DFT results

HSE06 hybrid DFT gives Ag incorporated on the vanadium sublattice in cubic hafnium vanadate (Pa-3) (1 in 8) a mean distance from the doped site to its 4 nearest neighbours of 1.954 Å and a change in volume per atom of -3.199 %.
r2SCAN meta-GGA predicts that Co incorporated on the Mo sublattice in scheelite-type strontium molybdate(VI) (12.5% Co) (remark: doubtful: the cell's symmetry or starting geometry may have kept it from a lower structure) has a mean distance from the doped site to its 4 nearest neighbours of 1.676 Å.
r2SCAN meta-GGA predicts that Te substituting for Zn in chalcopyrite ZnGeAs2 (I-42d) (1 in 8) (remark: doubtful: a label or description may not fit the structure that was computed) has a mean distance from the doped site to its 4 nearest neighbours of 2.892 Å.
r2SCAN meta-GGA predicts that Co incorporated on the Mn sublattice in Cs₂MnF₅ (P4/mmm) (1 in 4) (remark: not the ground state; doubtful: the run may have ended in a false, metastable or unconverged electronic or spin state) has a mean distance from the doped site to its 4 nearest neighbours of 1.948 Å.
DFT (PBEsol) predicts that P incorporated on the B sublattice in copper(I) tetracyanoborate (CuBC₄N₄) (P-43m) (1 in 4) has a mean distance from the doped site to its 4 nearest neighbours of 1.860 Å and a change in volume per atom of 1.258 %.
rVV10 gives C incorporated on the S sublattice (4-fold site) in Bi₂OS₂ (P4/nmm) (25% C) (remark: doubtful: the result may have an error that comes from the set-up or the analysis) a mean distance from the doped site to its 4 nearest neighbours of 2.779 Å.
r2SCAN meta-GGA gives Cl incorporated on the Te sublattice (site 2 of 3) in CdHgSeTe (P1) (1 in 9) (remark: doubtful: the cells may differ in a second way, such as a distortion that only some of them made, so their differences needn't come from the stated change) a mean distance from the doped site to its 4 nearest neighbours of 2.996 Å.
r2SCAN meta-GGA predicts that Sn substituting for Cu in CaCuO2 (P4/mmm) (12.5% Sn) (remark: doubtful: the cells may differ in a second way, such as a distortion that only some of them made, so their differences needn't come from the stated change) has a mean distance from the doped site to its 4 nearest neighbours of 2.006 Å.
r2SCAN+D3(BJ) gives Nb incorporated on the Ga sublattice in beta-gallium monotelluride (1 in 16) (remark: doubtful: a missing or small moment may come from starting with too little spin, or none) a mean distance from the doped site to its 4 nearest neighbours of 2.647 Å.
r2SCAN meta-GGA predicts that As incorporated on the O sublattice in ferroelectric lithium metaniobate (R3c) (1 in 24) (remark: doubtful: the cells may differ in a second way, such as a distortion that only some of them made, so their differences needn't come from the stated change) has a mean distance from the doped site to its 4 nearest neighbours of 2.341 Å.
r2SCAN meta-GGA gives Sn incorporated on the Li sublattice in dilithium oxide (Li₂O) (Fm-3m) (6.25% Sn) a mean distance from the doped site to its 4 nearest neighbours of 2.360 Å and a change in volume per atom of 18.11 %.
r2SCAN meta-GGA gives Fe incorporated on the Pt sublattice in Rb₂PtTe₂ (C2/m) (1 in 7) (remark: doubtful: the run may have ended in a false, metastable or unconverged electronic or spin state) a mean distance from the doped site to its 4 nearest neighbours of 2.619 Å and a change in volume per atom of -0.012 %.